Calculated properties

NbCrIr6 in P-6m2; r²SCAN; total DOS at the Fermi energy calculated with SOC 0.60 per eV per atom; cohesive energy with SOC 6.43 eV/atom
HfRu6Al5 in Immm; r²SCAN; total DOS at the Fermi energy calculated with SOC 0.76 per eV per atom; cohesive energy with SOC 5.79 eV/atom
BaLa2Ag2Sn2 in R-3m; r²SCAN; total DOS at the Fermi energy calculated with SOC 0.10 per eV per atom
YPt2Cu3 in Imm2; r²SCAN; total DOS at the Fermi energy calculated with SOC 0.22 per eV per atom; cohesive energy with SOC 4.91 eV/atom